We ran ωB97X-D3(BJ) on the reactant complex of the gas-phase abstraction Ni(tmeda)Cl2 + SiH3 → Ni(tmeda)Cl + SiH3Cl (doublet; tmeda: tetramethylethylenediamine) and found that its length of the Ni–Cl bond that is cleaved in the reaction is 2.20 angstrom, its Mayer bond index of the Ni-Cl bond that the reaction cleaves is 0.77, its r(Si–Cl) for the bond made in the reaction is 2.85 angstrom and its bond order (Mayer) of the Si–Cl bond formed on going from reactants to products is 0.17.
We ran ωB97X-D3(BJ) on the gas-phase ligand exchange Ni(CH2CHCH2)Cp + SiH2Cl2 → NiCpCl + SiH2ClCH2CHCH2 and found that its Ni-Cl bond length in the first product (bond formed by the reaction) is 2.10 angstrom, its BO_Mayer(Ni–Cl) of the new bond in product 1 is 1.02, its net atomic charge of Ni in the first product by Hirshfeld partitioning is 0.26 e, its distance between the newly bonded Si and C atoms in the second product is 1.87 angstrom, its MBO(Si–C) for the new bond in the second product is 1.05 and its Hirshfeld (stockholder) charge on the second product's Si atom is 0.34 e.
We ran ωB97X-V on the reactant-complex minimum on the gas-phase potential energy surface for the oxidative addition Ni(PF3)3 + SiH2Cl2 → NiH(SiHCl2)(PF3)3 (in the singlet electronic state) and found that its bond length d_Ni–Cl of the additional bond between the two reacting species is 2.42 angstrom, its MBO of the extra Ni–Cl bond between the two reactants is 0.32 and its Hirshfeld partial charge summed over the first reactant's atoms is -0.16 e.
When gaseous NiCl2(thf) (name: dichloro(tetrahydrofuran)nickel) is calculated with ωB97X-D3(BJ), the distance between the central Ni atom and a coordinating Cl atom is 2.135 angstrom, the distance between Ni and O is 1.999 angstrom, the θ(Cl–Ni–Cl) is 156 degrees and the Cl–Ni–O angle is 102 degrees.